{"compound": "monoclinic HfO2", "space_group": "P21/c", "system": "Sr on Hf's site, charge -1, spin 1/2, about C1 symmetry, nucleus: Hf with 7 O at 2.02 to 2.43 Å, 2.02 Å from the atom with the most spin", "method": "HSE06", "remark": "this charge is never the stable one", "net spin on the atom (in its Voronoi cell) [electrons]": -0.016, "net s spin on the atom (in its PAW sphere) [electrons]": -0.001, "net p spin on the atom (in its PAW sphere) [electrons]": -0.001, "net d spin on the atom (in its PAW sphere) [electrons]": -0.015}
{"compound": "cubic C", "space_group": "Fd-3m, no. 227", "system": "Si-vacancy complex, charge 0, spin 1, about D3d symmetry, nucleus: Si with 6 C at 1.98 to 1.99 Å, part of the defect, 1.98 Å from the atom with the most spin", "method": "PBEsol on HSE06 geometries", "net spin on the atom (in its Voronoi cell) [electrons]": 0.065}
{"compound": "4H-SiC", "system": "antisite Si on the C sublattice adjacent to Ti replacing Si, 4H polytype, charge -1, spin 1/2, on the quasi-cubic site of C and the quasi-cubic site of Si, about Cs symmetry, nucleus: Si with 4 C at 1.84 to 1.89 Å, 3.16 Å from the atom with the most spin, mean of 2 alike", "method": "HSE06", "net spin on the atom (in its Voronoi cell) [electrons]": 0.005, "net s spin on the atom (in its PAW sphere) [electrons]": 0.002, "net p spin on the atom (in its PAW sphere) [electrons]": 0.001}
{"compound": "tetragonal HfSiO4", "space_group": "I41/amd, no. 141", "system": "antisite Si on the Hf sublattice adjacent to an O vacancy defect, charge -1, spin 1/2, about C1 symmetry, nucleus: Si with 3 O at 1.74 to 1.76 Å, part of the defect and with the most spin", "method": "HSE06", "net spin on the atom (in its Voronoi cell) [electrons]": 0.626, "net s spin on the atom (in its PAW sphere) [electrons]": 0.252, "net p spin on the atom (in its PAW sphere) [electrons]": 0.146, "net d spin on the atom (in its PAW sphere) [electrons]": 0.004}
{"compound": "cubic GaP", "system": "Os replacing Ga, charge 0, spin 1/2, about C3v symmetry, nucleus: Ga with 4 P at 2.36 to 2.40 Å, 3.82 Å from the atom with the most spin, mean of 6 alike", "method": "DD-PBE0 on HSE06 geometries", "net spin on the atom (in its Voronoi cell) [electrons]": 0.005}
{"compound": "zincblende GaAs", "space_group": "F-43m, no. 216", "system": "antisite Ga on the As sublattice adjacent to antisite Ga on the As sublattice, charge +1, spin 1/2, about Cs symmetry, nucleus: Ga with 4 Ga at 2.56 to 2.91 Å, part of the defect and with the most spin", "method": "PBEsol on HSE06 geometries", "remark": "the ground state is unsure", "net spin on the atom (in its Voronoi cell) [electrons]": 0.186}
{"compound": "HfZrO4", "space_group": "Pc, no. 7", "system": "La replacing Zr adjacent to Y replacing Zr, polar orthorhombic phase, Hf and Zr in alternate (001) planes, charge -1, spin 1/2, about C1 symmetry, nucleus: La with 8 O at 2.29 to 2.94 Å, part of the defect, 2.29 Å from the atom with the most spin", "method": "PBEsol on HSE06 geometries", "remark": "this charge is never the stable one", "net spin on the atom (in its Voronoi cell) [electrons]": 0.038}
{"compound": "monoclinic ZrO2", "system": "Cr replacing Zr, charge +1, spin 1/2, about C1 symmetry, nucleus: Zr with 7 O at 2.03 to 2.30 Å, 3.13 Å from the atom with the most spin", "method": "HSE06", "net spin on the atom (in its Voronoi cell) [electrons]": 0.005, "net s spin on the atom (in its PAW sphere) [electrons]": 0.003, "net p spin on the atom (in its PAW sphere) [electrons]": 0.001, "net d spin on the atom (in its PAW sphere) [electrons]": 0.002}
{"compound": "hexagonal La2O3", "space_group": "P-3m1", "system": "F on O's site next to Zr on La's site, charge -1, spin 1/2, on the O site with 6 La at a mean 2.73 Å, about C1 symmetry, nucleus: La with 7 O at 2.30 to 2.92 Å, 3.68 Å from the atom with the most spin", "method": "DD-PBE0 on HSE06 geometries", "remark": "the cell is far too small for this state", "net spin on the atom (in its Voronoi cell) [electrons]": 0.089}
{"compound": "cubic Y2O3", "space_group": "Ia-3, no. 206", "system": "Ge replacing Y adjacent to N replacing O, charge +3, spin 1/2, on the Y site with 6 O at a mean 2.28 Å, about C1 symmetry, nucleus: Y with 6 O at 2.18 to 2.42 Å, 3.3 Å from the atom with the most spin", "method": "PBEsol on HSE06 geometries", "net spin on the atom (in its Voronoi cell) [electrons]": 0.007}
{"compound": "diamond cubic Si", "system": "substitutional Ga atom adjacent to a Ni interstitial, charge 0, spin 1/2, about Cs symmetry, nucleus: Si with 4 Si at 2.34 to 2.46 Å and 1 Ni at 2.36 Å, 2.36 Å from the atom with the most spin, mean of 2 alike", "method": "HSE06", "net spin on the atom (in its Voronoi cell) [electrons]": -0.003, "net s spin on the atom (in its PAW sphere) [electrons]": -0.002, "net p spin on the atom (in its PAW sphere) [electrons]": -0.005, "net d spin on the atom (in its PAW sphere) [electrons]": 0.003}
{"compound": "rutile SnO2", "space_group": "P42/mnm, no. 136", "system": "Ga replacing Sn adjacent to Ta replacing Sn, charge +1, spin 1/2, about Cs symmetry, nucleus: Sn with 6 O at 2.05 to 2.09 Å, 4.86 Å from the atom with the most spin, mean of 2 alike", "method": "PBEsol on HSE06 geometries", "net spin on the atom (in its Voronoi cell) [electrons]": -0.001}
{"compound": "MgO", "space_group": "Fm-3m", "system": "Hg on Mg's site, charge +1, spin 1/2, about D4h symmetry, nucleus: Hg with 6 O at 2.17 to 2.29 Å, part of the defect and with the most spin", "method": "HSE06", "net spin on the atom (in its Voronoi cell) [electrons]": 0.233, "net s spin on the atom (in its PAW sphere) [electrons]": -0.028, "net p spin on the atom (in its PAW sphere) [electrons]": -0.024, "net d spin on the atom (in its PAW sphere) [electrons]": 0.267}
{"compound": "theta-Al2O3", "system": "Hf replacing Al adjacent to a H interstitial, charge +1, spin 1/2, on the Al site with 6 O at a mean 1.93 Å, about Cs symmetry, nucleus: Hf with 6 O at 2.02 to 2.22 Å and 1 H at 2.48 Å, part of the defect, 2.48 Å from the atom with the most spin", "method": "r2SCAN on HSE06 geometries", "remark": "this charge is never the stable one", "net spin on the atom (in its Voronoi cell) [electrons]": 0.182}
{"compound": "β-Si3N4", "system": "Nb replacing Si, charge -1, spin 1, about Cs symmetry, nucleus: Si with 4 N at 1.66 to 1.76 Å, 3.03 Å from the atom with the most spin, mean of 2 alike", "method": "PBEsol on HSE06 geometries", "net spin on the atom (in its Voronoi cell) [electrons]": 0.024}
{"compound": "alpha-quartz SiO2", "system": "Ga replacing Si adjacent to Mg replacing Si, charge 0, spin 1/2, about C1 symmetry, nucleus: Si with 4 O at 1.58 to 1.72 Å, 2.42 Å from the atom with the most spin", "method": "PBEsol on HSE06 geometries", "net spin on the atom (in its Voronoi cell) [electrons]": 0.004}
{"compound": "antiferrodistortive SrTiO3", "system": "Os replacing Ti, charge -1, spin 1/2, about C4h symmetry, nucleus: Ti with 6 O at 1.90 to 1.99 Å, 3.89 Å from the atom with the most spin, mean of 4 alike", "method": "PBEsol on HSE06 geometries", "remark": "some of the distortion may be the host's own", "net spin on the atom (in its Voronoi cell) [electrons]": 0.016}
{"compound": "diamond-cubic Ge", "system": "substitutional Hg atom, at the measured lattice, charge -1, spin 1/2, about Cs symmetry, nucleus: Ge with 4 Ge at 2.44 to 2.46 Å, 6.23 Å from the atom with the most spin, mean of 2 alike", "method": "HSE06", "remark": "probably depends on the cell's size; sensitive to the k-mesh", "net spin on the atom (in its Voronoi cell) [electrons]": 0.031, "net s spin on the atom (in its PAW sphere) [electrons]": 0.002, "net p spin on the atom (in its PAW sphere) [electrons]": 0.018, "net d spin on the atom (in its PAW sphere) [electrons]": 0.001}